Calculated properties

Compound & Space group & Functional & Remark & m$_e$* [m₀] \\
\hline
monoclinic Ca6 S1 Se4 Te1 & C2/m & GGA-PBEsol & doubtful & 0.37 \\
Ga$_4$CO$_4$ & I-4 & DFT-LDA & - & 0.25 \\